First-principles data

According to RPBE at r2SCAN's lattice, a H–vacancy defect pair (H(i)–Vac(N)) in AlN (charge -1, C1 but nearly Cs symmetry, local vibrational mode: the highest of 3) has a harmonic wavenumber ν̃ of 2095 1/cm. According to DFT (PBEsol), IrSi (Pnma, #62) (MnP-type phase, cell edges b < a < c, stretched along [001] with zero transverse and shear stresses) has a true stress in tension at 1% strain of 1.93 GPa, a true stress in tension at 2.5% strain of 4.90 GPa, a true stress in tension at 5% strain of 9.49 GPa, a true stress in tension at 7.5% strain of 14.0 GPa, a true stress in tension at 10% strain of 17.9 GPa and a true stress in tension at 12.5% strain of 21.2 GPa.